| Crystal | Symmetry | Functional | Remark | Electron effective mass m* [m₀] |
|---|---|---|---|---|
| C2I4S2 | P21/c | HSE06+D3(BJ) | - | 0.71 |
| barium digermanate | P-1 | vdW-DF3-opt2 | - | 0.32 |
| K2BaMgP2 | P-4m2 | TASK | - | 0.30 |
| CrH5Rb2 | P4/mmm | HISS | not the ground state; doubtful | 0.81 |
| scandium aluminate | R3c | PBEsol | doubtful | 2.67 |
| Al2O11Sn4 | P-1 | rVV10 | - | 0.26 |
| Sn2PbSiO8 | C2/m | r²SCAN | - | 0.22 |
| FLaTe | P-6m2 | r²SCAN | - | 0.29 |
| I6K3Y | R-3 | PBEsol | doubtful | 2.67 |
| ordered In0.25Al0.75P | Pm | GLLB-SC | - | 0.33 |
| LiNiSiY | F-43m | r²SCAN | - | 0.66 |
| Be2SiGeP3Sb | P1 | SCAN+rVV10 | - | 0.28 |
| half-Heusler HfPtGe | F-43m | LDA | - | 0.26 |
| caesium dichlorobromide | R-3m | WC | - | 0.91 |
| zirconium tungstate | P-3m1 | r2SCAN+D3(BJ) | - | 0.81 |
| ordered Cd0.625Mg0.375Se0.5Te0.5 | R3m | r²SCAN | - | 0.16 |
| ordered Rb1.5K0.5S | P-4m2 | PBEsol | - | 0.34 |
| Bi2CdHfO6 | R3 | PBEsol | - | 0.91 |
| AsCl2F | Cm | TASK | - | 1.23 |
| CuMgZnAlS4 | I-4 | LDA | - | 0.21 |
| Ag2CdS2Se2Si | Fmm2 | r²SCAN | - | 0.16 |
| Ba3HfO9Zr2 | P-3m1 | r²SCAN | - | 0.51 |
| ClCuS2 | C2221 | vdW-DF3-opt2 | - | 0.36 |
| As4In2Sr3 | C2/m | r2SCAN+D3(BJ) | - | 0.32 |
| O6SnSr2Zr | Pm | r2SCAN+rVV10 | - | 0.50 |
| ordered GaTe0.25Se0.5S0.25 | Cm | r2SCAN+rVV10 | - | 0.19 |
| Cs5FH4 | C2/m | HISS | doubtful | 0.57 |
| InSSb | P21/m | PBEsol | - | 0.12 |
| Hg4Mg2SSe5 | Cm | PBEsol | doubtful: the gap is so narrow that the bands may be inverted | 0.04 |
| InO6ScSnSr | R3 | PBEsol | - | 0.33 |
| O3P2Zr3 | Cmcm | PBEsol | doubtful: the gap is so narrow that the bands may be inverted | 0.55 |
| Ti2Ge3C5 | P3m1 | r²SCAN | - | 1.02 |